Calculated properties

| Formula | Symmetry | Functional | Density [g/cm³] | E_compound − E_competing phases [meV per atom] | Cohesive energy per atom [eV/atom] |
|---|---|---|---|---|---|
| tetragonal HgIn4P4S | I-4, #82 | r2SCAN meta-GGA | 5.26 | 36 | 3.00 |